Calculated properties

We ran PET-OMat-S (machine-learned potential) on TaWV2C4 (No. 10) and found that its lowest zone-center optical phonon frequency (negative if imaginary) is -148.3 1/cm.